Calculated properties

ωB97M-V with measured sublimation enthalpies and rev-vdW-DF2's formation energy of the solid run on reaction NbCl5(g) + 11/2 SiHCl3(g) + H2(g) → NbSi2(s) + 7/2 SiCl4(g) + 15/2 HCl(g) (remark: this method missed its lab check) finished: ΔH_rxn(298 K) = 2.41 eV
ωB97M-V with measured sublimation enthalpies and rev-vdW-DF2's formation energy of the solid run on reaction Ir(Me-amd)(CO)2(g) + SiH2Cl2(g) → IrSi(s) + 1/2 CH3CHNCH3(g) + 1/2 CH3NCCH2(g) + CH2NH(g) + 2 CO(g) + 2 HCl(g), Me-amd: N,N'-dimethylacetamidinate (remark: this method missed its lab check) finished: ΔH_rxn(298 K) = 2.33 eV
ωB97M-V with measured sublimation enthalpies run on the reaction Ru(CH2CHCH2)2(cod)(g) + 6 HCHO(g) → Ru(s) + 7 C2H2(g) + 6 CO(g) + 10 H2(g), cod: 1,5-cyclooctadiene (remark: this method missed its lab check) finished: ΔH_rxn(298 K) = 14.75 eV
ωB97M(2) with measured sublimation enthalpies and rev-vdW-DF2's formation energy of the solid run on reaction WOF4(g) + 5 SiH4(g) → WSi2(s) + 2 SiF2(g) + SiO(g) + 10 H2(g) (remark: the same calculation in ωB97M-V missed its lab check) finished: ΔH_rxn(298 K) = -0.45 eV
CCSD(T) with measured sublimation enthalpies run on the reaction Ir(EtCp)(cod)(g) + 9/4 (CH3)3CNH2(g) → Ir(s) + 87/8 C2H4(g) + 9/4 HCN(g), cod: 1,5-cyclooctadiene finished: ΔH_rxn(298 K) = 10.36 eV
ωB97M(2) with measured sublimation enthalpies run on reaction Mo(PhEt)2(g) + 8 N2H4(g) → Mo(s) + 16 HCN(g) + 18 H2(g), PhEt: ethylbenzene (remark: the same calculation in ωB97M-V missed its lab check) finished: ΔH_rxn(298 K) = 12.93 eV
CCSD(T) with measured sublimation enthalpies and rev-vdW-DF2's formation energy of the solid run on reaction TiI4(g) + 4 SiHCl3(g) + 2 H2(g) → TiSi2(s) + 2 SiCl4(g) + 4 HCl(g) + 4 HI(g) finished: ΔH_rxn(298 K) = 5.06 eV
ωB97M-V with measured sublimation enthalpies and rev-vdW-DF2's formation energy of the solid run on reaction 3 Rh(CH2CHCH2)(CO)2(g) + 4 SiH3N(CH3)2(g) → Rh3Si4(s) + 3 CH3CHCH2(g) + 4 HN(CH3)2(g) + 6 CO(g) + 5/2 H2(g) (remark: this method missed its lab check) finished: ΔH_rxn(298 K) = -5.51 eV
ωB97M(2) with measured sublimation enthalpies and rev-vdW-DF2's formation energy of the solid run on reaction Ni(CH2CHCH2)2(g) + 3 AlH(CH3)2(g) → NiAl3(s) + 6 C2H2(g) + 19/2 H2(g) (remark: the same calculation in ωB97M-V missed its lab check) finished: ΔH_rxn(298 K) = 12.31 eV
ωB97M(2) with measured sublimation enthalpies and rev-vdW-DF2's formation energy of the solid run on reaction 1/2 Co2(CO)8(g) + 2 SiH3CH3(g) → CoSi2(s) + 4 CO(g) + 2 H2(g) + 2 CH4(g) (remark: the same calculation in ωB97M-V missed its lab check) finished: ΔH_rxn(298 K) = 2.06 eV
CCSD(T) with measured sublimation enthalpies and rev-vdW-DF2's formation energy of the solid run on the reaction IrCp(CO)2(g) + AlI3(g) + 1/2 H2(g) → IrAl(s) + CpH(g) + 2 CO(g) + 3/2 I2(g) finished: ΔH_rxn(298 K) = 2.26 eV
ωB97M(2) with measured sublimation enthalpies and rev-vdW-DF2's formation energy of the solid run on reaction 2 Ni(CH2CHCH2)Cp(g) + 4 SiHCl3(g) → Ni2Si(s) + 3 SiCl4(g) + 2 CpH(g) + 2 CH3CHCH2(g) (remark: the same calculation in ωB97M-V missed its lab check) finished: ΔH_rxn(298 K) = -0.81 eV
ωB97M-V with measured sublimation enthalpies and rev-vdW-DF2's formation energy of the solid run on reaction 3 Ir(acac)(CO)2(g) + 5 SiH3CH3(g) → Ir3Si5(s) + 3 CH3C(O)CHCCH2(g) + C2H4(g) + 9 CO(g) + 29/2 H2(g), acac: acetylacetonate (remark: this method missed its lab check) finished: ΔH_rxn(298 K) = 8.97 eV
ωB97M(2) with measured sublimation enthalpies and rev-vdW-DF2's formation energy of the solid run on reaction Ru(EtCp)2(g) + Al(CH3)3(g) → RuAl(s) + 2.12 cyclo[C(CHCH3)CHCHCHCH](g) + 7/10 H2(g) + 2.16 CH4(g) (remark: the same calculation in ωB97M-V missed its lab check) finished: ΔH_rxn(298 K) = 1.19 eV
ωB97M-V with measured sublimation enthalpies and rev-vdW-DF2's formation energy of the solid run on reaction Sc(MeCp)3(g) + 3/2 [AlCl3]2(g) + 3 H2(g) → Al3Sc(s) + 3 cyclo[C(CH2)CHCHCHCH](g) + 9 HCl(g) (remark: this method missed its lab check) finished: ΔH_rxn(298 K) = 16.83 eV
ωB97M-V with measured sublimation enthalpies and rev-vdW-DF2's formation energy of the solid run on reaction Ta(CH3O)5(g) + 4 SiH3Cl(g) → TaSi2(s) + 2 SiCl2(g) + 5 CO(g) + 27/2 H2(g) (remark: this method missed its lab check) finished: ΔH_rxn(298 K) = 9.79 eV
ωB97M-V with measured sublimation enthalpies run on reaction Rh(acac)(cod)(g) + 23/4 HCHO(g) → Rh(s) + 27/4 CH2CO(g) + CO(g) + 17/4 CH4(g), acac: acetylacetonate, cod: 1,5-cyclooctadiene (remark: this method missed its lab check) finished: ΔH_rxn(298 K) = 0.73 eV
CCSD(T) with measured sublimation enthalpies and rev-vdW-DF2's formation energy of the solid run on reaction Ru(acac)2(CO)2(g) + 3/2 SiH3Cl(g) → RuSi(s) + 4/5 CH2CCCCH2(g) + 1/2 SiHCl3(g) + 2 CH3CHO(g) + 4 CO(g) + 17/5 H2(g), acac: acetylacetonate finished: ΔH_rxn(298 K) = 5.38 eV
ωB97M(2) with measured sublimation enthalpies and rev-vdW-DF2's formation energy of the solid run on the reaction Co(iPr-amd)2(g) + Al(C2H5)3(g) → CoAl(s) + 2 CH3CN(g) + 8 C2H4(g) + 2 HCN(g) + 9/2 H2(g), iPr-amd: N,N'-diisopropylacetamidinate (remark: the same calculation in ωB97M-V missed its lab check) finished: ΔH_rxn(298 K) = 10.05 eV
CCSD(T) with measured sublimation enthalpies and rev-vdW-DF2's formation energy of the solid run on reaction 4 Ti(CH3)Cl3(g) + 5/2 [AlH(CH3)2]2(g) → TiAl2(s) + 3 TiCl4(g) + 3 Al(CH3)3(g) + 5 CH4(g) finished: ΔH_rxn(298 K) = -2.61 eV
CCSD(T) with measured sublimation enthalpies and rev-vdW-DF2's formation energy of the solid run on reaction 3 Mo(CO)6(g) + SiH4(g) → Mo3Si(s) + 18 CO(g) + 2 H2(g) finished: ΔH_rxn(298 K) = 6.19 eV
ωB97M-V with measured sublimation enthalpies and rev-vdW-DF2's formation energy of the solid run on reaction TiCpCl3(g) + 3 Al(CH3)3(g) → TiAl(s) + AlCp(g) + AlCl3(g) + 9/4 C2H4(g) + 9/2 CH4(g) (remark: this method missed its lab check) finished: ΔH_rxn(298 K) = 0.45 eV
CCSD(T) with measured sublimation enthalpies and rev-vdW-DF2's formation energy of the solid run on reaction Ni(tmeda)Cl2(g) + 8 SiH2Cl2(g) → NiSi2(s) + tmeda(g) + 6 SiHCl3(g) + 5 H2(g), tmeda: tetramethylethylenediamine finished: ΔH_rxn(298 K) = -1.93 eV
ωB97M(2) with measured sublimation enthalpies and rev-vdW-DF2's formation energy of the solid run on reaction Cu(P(CH3)3)Cp(g) + 9/2 [AlH(CH3)2]2(g) → CuAl2(s) + AlCp(g) + 6 Al(CH3)3(g) + P(CH3)3(g) + 9/2 H2(g) (remark: the same calculation in ωB97M-V missed its lab check) finished: ΔH_rxn(298 K) = 3.26 eV